First-principles data

PBE gives a (100)-oriented TaYO4 surface [P21] (slab thickness = 15.5 Å) a surface energy of 1.02 J/m2.
MACE-MPA-0 (machine-learned potential) predicts that a (010)-oriented Sn2CuAu surface [Pnnm] (slab thickness = 10.9 Å) has a surface energy of 0.52 J/m2.
PET-MAD-S 1.6 (machine-learned potential) gives a (10-10)-oriented 2H-AlP surface (slab thickness = 13.4 Å) a surface energy of 0.90 J/m2.
MACE-MPA-0 (machine-learned potential) gives the (100) surface of Cu2NiSn [Ama2] (6.5 Å film) a surface energy of 0.97 J/m2.
PBEsol predicts that a (100)-oriented rutile VO2 surface [P42/mnm] (slab thickness = 6.8 Å) has a surface energy of 0.78 J/m2.
PBE predicts that a (001)-oriented fcc Ag surface (slab thickness = 12.2 Å) (remark: doubtful: it includes the strain energy of another functional's geometry) has a surface energy of 0.79 J/m2. When Ag (Fm-3m) is measured, the mean surface energy is 1.14 J/m² (crystal-vapour).
r2SCAN gives a (11-20)-oriented ilmenite SnCdO3 surface [R-3] (slab thickness = 8.2 Å) a surface energy of 1.30 J/m2.
PBEsol predicts that a (11-20)-oriented SnPdNiAu surface [P3m1] (slab thickness = 4.0 Å) has a surface energy of 1.13 J/m2.
PBEsol predicts that a (11-20)-oriented Sn2Mg2As3 surface [R3m] (slab thickness = 4.0 Å) (remark: doubtful: it includes the strain energy of another functional's geometry) has a surface energy of 0.52 J/m2.
PBEsol predicts that a (001)-oriented rocksalt NbC surface (slab thickness = 9.0 Å) (remark: doubtful: it includes the strain energy of another functional's geometry) has a surface energy of 1.80 J/m2. In the lab, NbC (Fm-3m) shows a mean surface energy of 2.35 J/m².
CHGNet 0.3.0 (machine-learned potential) gives the (001) surface of Au [Fm-3m] (8.3 Å film) a surface energy of 0.42 J/m2. When Au (Fm-3m) is measured, the mean surface energy is 1.41 J/m² (near melting point).
PBEsol predicts that a (110)-oriented W6Nb surface [C2/m] (slab thickness = 4.4 Å) (remark: doubtful: it includes the strain energy of another functional's geometry) has a surface energy of 3.80 J/m2.
PBE predicts that a (100)-oriented AlIn2N3 surface [Cmc21] (slab thickness = 5.1 Å) has a surface energy of 1.50 J/m2.
PBE gives a (110)-oriented alpha-SnS surface (slab thickness = 9.5 Å) a surface energy of 0.35 J/m2.
revPBE predicts that a (110)-oriented zincblende BiIn surface (slab thickness = 14.2 Å) (remark: doubtful: it includes the strain energy of another functional's geometry) has a surface energy of 0.15 J/m2.
PET-OMat-S (machine-learned potential) gives the (110) surface of ThSiO4 [I41/amd] (7.6 Å film) a surface energy of 1.05 J/m2.
LDA gives a (010)-oriented CdNa surface [Pmmn] (slab thickness = 13.1 Å) a surface energy of 0.47 J/m2.
rigid-ion Morse (force field) predicts that a (010)-oriented TiGeO4 surface [Cmmm] (slab thickness = 6.4 Å) has a surface energy of 1.59 J/m2.
PBEsol gives a (10-10)-oriented MoZrP surface [P-62m] (slab thickness = 6.0 Å) a surface energy of 2.46 J/m2.
PBEsol predicts that a (11-20)-oriented AlBSb2 surface [R3m] (slab thickness = 4.0 Å) has a surface energy of 0.50 J/m2.
PBEsol predicts that a (11-20)-oriented CV2 surface [P-3m1] (slab thickness = 5.7 Å) has a surface energy of 3.70 J/m2.
PET-OMat-S (machine-learned potential) predicts that the (010) surface of Ir3Rh [C2/m] (8.1 Å film) has a surface energy of 2.74 J/m2.
PET-OMat-S (machine-learned potential) predicts that the (001) surface of Pt2Mo-type VNi2 [Immm] (11.3 Å film) has a surface energy of 2.52 J/m2.
PW91 gives a (11-20)-oriented MoSiC2 surface [P3m1] (slab thickness = 9.4 Å) (remark: doubtful: it includes the strain energy of another functional's geometry) a surface energy of 1.89 J/m2.